1. Cd2BiSbO6 (R3): GGA-PBEsol calculated band gap 1.66 eV
2. Ta3MoAs3P (Cm): mBEEF calculated band gap 0.00 eV
3. Ta3NbS8 (Immm): HSE06 hybrid DFT calculated band gap 0.00 eV
4. CaCu4Zn4(100) (I4/m), film thickness 8.2 Å: WC calculated band gap 0.00 eV
5. Ti2Co2Cu (P4/mbm): HSEsol calculated band gap 0.00 eV
6. Fe6PtPdNi2(110) (P4mm), film thickness 7.5 Å: AM05 calculated band gap 0.00 eV
7. Na3LaCl6(11-20) (R-3), film thickness 3.5 Å: HISS calculated band gap 6.27 eV
8. CaAu2AgZn2(10-10) (P-3m1), film thickness 7.7 Å: HSE12s calculated band gap 0.00 eV
9. V4Cr2Mn3(10-10) (P-3m1), film thickness 13.9 Å: HSEsol calculated band gap 0.00 eV
10. ScHfSn(100) (P4/nmm), film thickness 6.3 Å: rev-vdW-DF2 calculated band gap 0.00 eV
11. Ni5AsTe2 (Fmmm): rev-vdW-DF2 calculated band gap 0.00 eV
12. K2Po(111) (Fm-3m), film thickness 14.3 Å: GGA-PBEsol calculated band gap 1.68 eV
13. Y3RhIn2Al3 (P-62m), (10-10) surface, 6.2 Å film: HSE06 hybrid DFT calculated band gap 0.00 eV
14. FeCoSi (P-62m), (10-10) surface, 20.3 Å film: HISS calculated band gap 0.00 eV
15. HfTiNbSi6 (Imm2): HSE06 hybrid DFT calculated band gap 0.00 eV
16. Ir4Al (I4/m): optPBE-vdW calculated band gap 0.00 eV